Calculated properties

crystal  symmetry  functional  remark  result
3R-AgScO2  -  r2SCAN meta-GGA  -  energy above hull 0.0 meV/atom; cohesive energy 5.64 eV/atom; density 5.57 g/cm³
C3H9Cl2PPt  P21/c  r2SCAN+rVV10  -  electrons per atom (filled shells, Pt 5d) 8.7; band centre from the valence band top (filled shells, Pt 5d) -1.79 eV; electrons per atom (filled shells, C 2p) 3.6; band centre from the valence band top (filled shells, C 2p) -4.82 eV; electrons per atom (filled shells, P 3p) 2.7; electrons per atom (filled shells, H 1s) 0.6
GdThB8  Cmmm  r2SCAN meta-GGA  -  volume 10.6 Å³ per atom
FeGa2VO6  C2/c  r2SCAN+U  -  electrons per atom (filled shells, V 3d) 2.9; band centre from the valence band top (filled shells, V 3d) -4.12 eV; electrons per atom (filled shells, O 2p) 5.0; band centre from the valence band top (filled shells, O 2p) -4.43 eV
Mg2Pd8Bi  C2/m  r2SCAN meta-GGA  -  energy of formation -0.41 eV per atom
NpO2(SO4)  P21/c  r2SCAN meta-GGA  -  net moment 0.12 μB per atom
ScTaFe4  F-43m  r2SCAN meta-GGA  -  magnetisation 1.02 T; spin polarisation at Fermi level 11 %
C17H17N3O3  P-1  r2SCAN+rVV10  -  electron density of states mass 4.2 m_e; effective density of conduction states at 300 K 2.2e+20 per cm³; distance to the next conduction band 0.10 eV; hole mass 7.1 m_e; hole density of states mass 5.4 m_e; effective density of valence states at 300 K 3.1e+20 per cm³
ZrTaGa  P4/nmm  r2SCAN meta-GGA  -  absorption of a small sphere in water (400 to 700 nm) 15 μm²/μm³; absorption of a small sphere in water (700 to 1350 nm) 5.5 μm²/μm³
MoCo2Ge3  Pmc21  r2SCAN meta-GGA  -  states at the Fermi level 0.40 per eV per atom
Cs3ClF2  P-3m1  HSE06 hybrid DFT  -  calculated band gap 6.39 eV
Ba2ScAg3Bi4  P-4m2  r2SCAN+rVV10  -  volume 29.6 Å³ per atom
Nb2Ir2Au  P4/mbm  r2SCAN meta-GGA  -  absorption of a small sphere in water (400 to 700 nm) 9.7 μm²/μm³; absorption of a small sphere in water (700 to 1350 nm) 5.2 μm²/μm³
Zn2In2Sn  P2/m  r2SCAN meta-GGA  -  electrons per atom (filled shells, Sn 5s) 1.6; band centre from the Fermi level (filled shells, Sn 5s) -6.88 eV; electrons per atom (filled shells, Sn 5p) 2.7; band centre from the Fermi level (filled shells, Sn 5p) -3.09 eV
BaLa2Mg  P4mm  r2SCAN meta-GGA  -  volume 40.3 Å³ per atom
CsRb2U2O7  Cmcm  r2SCAN+U  -  energy of formation -2.90 eV per atom
LaScTaIr2  I-4m2  r2SCAN meta-GGA  -  shear modulus 35.9 GPa; Young's modulus 99.3 GPa; Poisson ratio 0.38; density 11.6 g/cm³; hydrostatic bulk modulus 140 GPa; universal anisotropy index 0.37
VMnIr2  P4/mmm  r2SCAN meta-GGA  metallic, and in good metals electrons carry most of the heat  bulk over shear modulus 1.78; longitudinal sound speed 5.29 km/s; transverse sound speed 3.00 km/s; mean sound speed 3.33 km/s; Debye temperature 416 K; minimum lattice thermal conductivity 1.1 W/(m K)
La2SbS  R-3m  r2SCAN+rVV10  -  interband ε2 (3 eV) 7.8; interband ε2 (5 eV) 6.7
FeNiP  I-4m2  r2SCAN meta-GGA  -  plasma frequency 2.59 eV; rms Fermi velocity 2.57 ×10⁵ m/s; resistivity times mean free path 20.8 ×10⁻¹⁶ Ω m²; lowest plasma frequency 1.63 eV; highest plasma frequency 2.95 eV; resistivity times mean free path along best axis 16.2 ×10⁻¹⁶ Ω m²
Mg2Ru2In  Cmmm  r2SCAN meta-GGA  -  net moment 0.00 μB per atom
Sc2ZrAl  I-4m2  r2SCAN meta-GGA  -  field gradient Vzz (Zr) -1.96 ×10²¹ V/m²; field gradient's asymmetry (Zr) 0.50; quadrupole coupling size (Zr) 8.36 MHz; highest NQR line (Zr) 2.40 MHz; field gradient Vzz (Al) 0.65 ×10²¹ V/m²; field gradient's asymmetry (Al) 0.08
Ti6MoPd  I4/mmm  r2SCAN meta-GGA  -  electrons per atom (filled shells, Ti 3d) 2.9; band centre from the Fermi level (filled shells, Ti 3d) -1.23 eV; electrons per atom (filled shells, Mo 4d) 5.7; band centre from the Fermi level (filled shells, Mo 4d) -1.63 eV; electrons per atom (filled shells, Pd 4d) 9.1; band centre from the Fermi level (filled shells, Pd 4d) -4.24 eV
Ti5MoRh4  P4/mmm  r2SCAN meta-GGA  -  energy of formation -0.70 eV per atom